DFT results

Ta3PdAu2 (space group P4/mmm) / GGA-PBEsol / frequency of the lowest Γ-point optical mode (negative values denote imaginary frequencies): 65.94 cm-1
Fe5Pd2Pt2 (space group C2/m) / EAM (force field) / K0: 175 GPa
Ga4La3Rh4 (space group Immm) / BEEF-vdW / enthalpy of formation: -0.8 eV atom⁻¹
Al5Cu6W (space group Cmmm) / r²SCAN / average DOS within approximately ±0.4 eV of the Fermi level: 0.350 states/eV per atom
HfWCSi (space group R3m), at 5 GPa / r²SCAN / change in cell volume: -2.356 %
PtTi3 (space group Pm-3m) / rMS-RPBEl / average DOS within approximately ±0.2 eV of the Fermi level: 1.447 states/eV per atom / mean magnitude of the group velocity on the Fermi surface: 2.158 10⁵ m/s
O6PtSr2Ti (space group Fm-3m) / HSE (remark: doubtful: it includes the strain energy of another functional's geometry) / enthalpy of formation: -2.5 eV atom⁻¹
Pd4Ag5 (space group Immm), -3% biaxial strain in the (100) plane / r²SCAN / cell parameter a: 2.957 angstrom / cell parameter along the b axis: 8.280 angstrom / c-axis length: 11.55 angstrom / ρ: 11.34 g/cm^3 / avg. NN distance rNN: 2.752 angstrom / shortest Ag nearest-neighbour distance: 2.746 angstrom
Hf5PbSe8 (space group C2/m) / r²SCAN+rVV10 / ρ: 8.889 g/cm^3 / avg. NN distance rNN: 2.698 angstrom / cell parameter a: 28.29 angstrom / cell parameter along the b axis: 3.613 angstrom / c-axis length: 6.354 angstrom / ∠(a, c) of the conventional cell: 95.14 degrees
Bi4CrTe7 (space group C2/m), -1.6% biaxial strain in the (010) plane / HSE / maximum local spin moment: 3.748 Bohr magnetons
Na2AlH5 (space group P4/mmm), +2.4% biaxial strain in the (110) plane / r²SCAN / hole effective mass (harmonic mean over directions): 0.946 m_e / median of the optical transition energies: 7.538 eV / strain energy Es: 2.173 meV atom⁻¹ / half-trace of the in-plane stress tensor (compression negative): 1.222 GPa
Ga2In2SbTe3 (space group Imm2) / PET-OMat-S (machine-learned potential) (remark: without LO-TO splitting) / highest phonon wavenumber at q = 0 (without LO–TO splitting): 120 cm-1
Y2Co2CSn2 (space group C2/m) / SOGGA / average DOS within approximately ±0.2 eV of the Fermi level: 0.612 states/eV per atom
C2N5Ti6Zr (space group Cm), -3% uniaxial strain along [010], other dimensions held / DFT-LDA / average DOS within approximately ±0.4 eV of the Fermi level: 0.329 states/eV per atom
P2Pb3Se6 (space group P-3), -2% uniaxial strain along [1-100] / SCAN0 / computed band gap: 2.1 eV
cobalt monoboride (space group P-6m2), on the lattice of RuB / r²SCAN / average DOS within approximately ±0.2 eV of the Fermi level: 0.491 states/eV per atom / mean magnitude of the group velocity on the Fermi surface: 4.618 10⁵ m/s / spin polarization P close to the Fermi level: -18.87 % / maximum local spin moment: 1.198 Bohr magnetons
KPtO6I (space group P312) / GGA-PBEsol / enthalpy of formation: -0.9 eV atom⁻¹
Al4Co5Si (space group P4/mmm) / GGA-PBEsol / enthalpy of formation: -0.6 eV atom⁻¹
IrNiSr (space group Imma) / PET-OMat-S (machine-learned potential) / K0: 111 GPa
CsCuAs (space group C2/m), -1.5% biaxial strain in the (100) plane / r²SCAN+D3(BJ) / atomic volume: 30 Å^3/atom
InNb3 (space group P4/mmm) / MACE-MPA-0 (machine-learned potential) / shear modulus (VRH average): 55.33 GPa / modulus of elasticity (Hill average): 146.0 GPa / elastic stiffness constant C11: 212.8 GPa / elastic stiffness constant C12: 125.1 GPa / elastic stiffness constant C13: 98.30 GPa / elastic stiffness constant C33: 165.3 GPa
YbNi2As2 (space group I4/mmm), +2% biaxial strain in the (100) plane / SevenNet-0 (machine-learned potential) / strain energy Es: 5.710 meV atom⁻¹ / half-trace of the in-plane stress tensor (compression negative): 2.790 GPa
NaBe2Zn2P3 (space group R3m), R3m order with 50% unlike pairs / PET-OMat-S+D3(BJ) (machine-learned potential) / enthalpy of formation: -0.2 eV atom⁻¹
ordered V3Te0.5Se0.5 (space group P3) / BLYP / average DOS within approximately ±0.4 eV of the Fermi level: 0.664 states/eV per atom
AgCu5Ni (space group R3m), +1% biaxial strain in the (0001) plane / r²SCAN+rVV10 / average DOS within approximately ±0.2 eV of the Fermi level: 0.426 states/eV per atom
F2MnS6 (space group C2/m), spins alternating (001) planes / rev-vdW-DF2 / magnetic moment: 0.0 μ_B/atom
Hf3Ti2W (space group P4/mmm) / PBEsol+DMFT / maximum PM-phase persistent d-shell moment: 0.452 Bohr magnetons / max. instantaneous d moment: 1.696 Bohr magnetons / ratio of the quasiparticle effective mass to the band mass: 1.196
Pd6Si (space group P4/mmm), on the lattice of Au6Si / PET-OMat-S (machine-learned potential) / shear modulus (VRH average): 22.97 GPa / modulus of elasticity (Hill average): 61.28 GPa / elastic stiffness constant C11: 87.95 GPa / elastic stiffness constant C12: 52.13 GPa / elastic stiffness constant C13: 46.92 GPa / elastic stiffness constant C33: 86.80 GPa
lead sulfide (space group P63mc), -2% biaxial strain in the (0001) plane / r²SCAN0 / computed band gap: 1.9 eV [experimental value: unstrained PbS (phase not stated): band gap = 0.41 eV (bulk crystal)]
AlCaIrTi (space group P4/nmm), -1% biaxial strain in the (110) plane / GGA-PBEsol / strain energy Es: 2.180 meV atom⁻¹ / half-trace of the in-plane stress tensor (compression negative): -1.941 GPa
Co3Mn3Ni2 (space group Immm) / WC / computed band gap: 0.0 eV
CoNi6AgAl8 (space group Cmmm) / PET-OMat-S (machine-learned potential) / frequency of the lowest Γ-point optical mode (negative values denote imaginary frequencies): 96.52 cm-1